First-principles data

transition-state theory on rev-vdW-DF2//r²SCAN+rVV10 (no better than guessing on published processes) gives the initial uptake of Mo(CO)6 with no inhibitor on Si0.5Ge0.5(100), with OH on each dimer's Si and H on its Ge, on alternate sides of the row versus amorphous SiO2 with 4.1 OH per nm² (precursor at 10 Pa) (remark: this method missed its lab check on sticking probabilities; first steps on ideal surfaces, not a film's selectivity; one patch of a glass that a learned potential made; the slab has a lower form; this approach missed its lab check on selectivity) a log10 of the uptake rate on hydroxylated SiGe over that on SiO2 (150 °C) of -2.6, a log10 of the uptake rate on hydroxylated SiGe over that on SiO2 (250 °C) of -2.1 and a log10 of the uptake rate on hydroxylated SiGe over that on SiO2 (350 °C) of -1.8.